With r2SCAN, we obtain for a Ga atom (neighbours O at 1.83, 1.84, 1.89 and 1.94 Å; nearest metal Ga at 2.95 Å; 4.51 Å from the defect) at an O vacancy (charge +1; the missing O was bonded to 2 In and 1 Zn; nearest metals In at 1.9 Å, In at 2.2 Å, Zn at 2.5 Å, Ga at 3.4 Å and Ga at 3.6 Å) in amorphous-phase InGaZnO4 (remark: not checked against measurements; a learned potential made the glass; this method's Ga and In couplings were 30 to 70% too small in two measured radicals; the isotropic part lacks core polarization; this form is never the stable one in HSE06) an A_iso(⁶⁹Ga) of 49.0 MHz, a principal value of A(⁶⁹Ga) with the smallest magnitude of 44.5 MHz, a principal ⁶⁹Ga HFCC (middle in magnitude) of 44.7 MHz and a ⁶⁹Ga hyperfine tensor eigenvalue of greatest magnitude of 57.7 MHz.
With LAK on r2SCAN geometries, we obtain for a Ga atom (neighbours O at 1.85, 1.88, 1.91, 1.95 and 2.03 Å; nearest metal Ga at 2.85 Å; 5.25 Å from the defect) at an O vacancy holding one H (charge 0; as H on metal; the missing O was bonded to 3 Ga; nearest metals Ga at 1.8 Å, Ga at 2.2 Å, Ga at 2.2 Å, Ga at 3.0 Å and Ga at 3.2 Å) in amorphous Ga2O3 (remark: not checked against measurements; a learned potential made the glass; the isotropic part lacks core polarization; this form is never the stable one in HSE06) an A_iso(⁶⁹Ga) of 54.5 MHz, a principal value of A(⁶⁹Ga) with the smallest magnitude of 52.5 MHz, a principal ⁶⁹Ga HFCC (middle in magnitude) of 52.6 MHz and a ⁶⁹Ga hyperfine tensor eigenvalue of greatest magnitude of 58.4 MHz.